Calculated properties

r2SCAN+rVV10 run on Si(100)-(2×1):H (one H on each dimer atom) after adsorbing 0.8 HCl per nm², periodic surface cell, 1.18 nm² in area (remark: a rebuilt layer, which a real surface needn't reach) finished: mean QTAIM (Bader) atomic charge of added Cl bonded to 1 Si = -0.78 e, mean Cl-Si bond distance for added Cl coordinated to 1 Si = 2.084 Å